Simulation summary

r2SCAN run on tetragonal TaCo4Al5 (P4/mmm, no. 123) finished: average partial charge on tantalum by Bader partitioning = -0.25 e, average partial charge on cobalt by Bader partitioning = -2.12 e, average partial charge on aluminum by Bader partitioning = 1.74 e